Computed values

1. Au4InBi (R3), -4.5% equibiaxial strain in (0001): r²SCAN volume 20.1 Å³/atom